Calculations on tetragonal Pb₃ZrNb₂O₉ (space group P4mm, no. 99) (+1.6% axial strain in the [001] direction) with MACE-MPA-0 (machine-learned potential) yield a volume per atom of 15 Å³ per atom.

With DFT (PBEsol), we obtain for Co2PtNi2 (space group R3m) (+3.6% biaxial strain in the (11-20) plane) a D(E) averaged from about 0.2 eV below to about 0.2 eV above EF of 1.299 states/eV per atom, a DOS spin polarization near EF of -72.91 %, a highest spin magnetic moment among all atomic sites of 1.824 Bohr magnetons, a strain energy per atom of 41.29 meV atom⁻¹ and a mean biaxial stress (tension positive) of 14.80 GPa.

With DFT (LDA), we obtain for orthorhombic diantimony triselenide (space group Pnma, no. 62) (-0.75% axial strain in the [010] direction) a theoretical smallest direct gap of 0.739 eV. As measured, unstrained Sb2Se3 (orthorhombic, Pnma) has a smallest direct gap of 1.17 eV (298 K).

Calculations on Gd2O3 (space group P-4m2) with DFT (PBEsol) yield a total magnetic moment per atom of 2.8 Bohr magnetons per atom.

Calculations on hexagonal MoReTe₄ (space group P6̄m2, no. 187) (2 GPa) with rev-vdW-DF2 yield a volume per atom of 24 Å³ per atom.

Calculations on Cs2ZnBr4 (space group Pnma) (+1% uniaxial strain along [010]) with HSE06@PBE yield a theoretical smallest direct gap of 5.100 eV.

Calculations on SrHfO3 (space group P4/mbm) with HSE06@PBE yield a theoretical bandgap energy of 5.6 eV. In the lab, SrHfO3 (cubic perovskite, Pm-3m) shows a band gap of 6.1 eV.

Calculations on trigonal Mo₂SeTe₃ (space group P3m1, no. 156) (+0.75% isotropic strain within the (0001) plane) with DFT (PBE) yield an average electron effective mass of 0.51 mₑ.

Calculations on SnGeSi6 (space group P-42m) with DFT (PBE) (remark: without LO-TO splitting) yield an ω_max(Γ) of 457 1/cm.

Calculations on hexagonal MoSSe (space group P6̄m2, no. 187) (under +4.5% shear between [112̄0] and [11̄00]) with PBE+rVV10L yield a theoretical smallest direct gap of 0.784 eV.

Calculations on tetragonal In₄PAsSb₂ (space group I4̄, no. 82) with DFT (LDA) yield a volume per atom of 30 Å³ per atom.

Calculations on rhombohedral SiGe (space group R3m, no. 160) (-0.5% isotropic strain within the (112̄0) plane) with GFN1-xTB (tight binding) (remark: doubtful: the gap is so narrow that the bands may be inverted) yield an orientationally averaged effective hole mass (harmonic average) of 0.171 mₑ.

With DFT (r2SCAN), we obtain for trigonal Cu₂FeSSe₂ (space group P3m1, no. 156) (remark: doubtful: it includes the strain energy of another functional's geometry) a formation energy per atom of -0.2 eV/atom.

Calculations on Ti2Ag (space group I4/mmm) (+3% uniaxial strain along [110], other dimensions held) with DFT (LDA) yield an avg. NN distance rNN of 2.778 angstrom, a shortest Ti–neighbor distance in the first coordination shell of 2.737 angstrom and a longest Ti–neighbour distance in the first coordination sphere of 2.903 angstrom.

Calculations on orthorhombic TaNbCN (space group Pmm2, no. 25) with DFT (r2SCAN) yield a formation energy per atom of -0.8 eV/atom.

Calculations on rock-salt tantalum(IV) carbide (space group Fm3̄m, no. 225) with PET-OMAD-S (machine-learned potential) yield a shear modulus (VRH average) of 156.3 GPa, a polycrystalline Young's modulus (Hill) of 400.9 GPa, an elastic modulus C11 of 663.2 GPa, an elastic modulus C12 of 129.3 GPa and an elastic modulus C44 of 107.5 GPa. In the lab, it shows a shear modulus of 221 GPa, a Young's modulus of 537 GPa (face-centered cubic), a C11 of 550 GPa (B1, single crystal, neutron data), a C12 of 150 GPa (B1, single crystal, neutron data) and a C44 of 153 GPa (B1, single crystal, ultrasonics).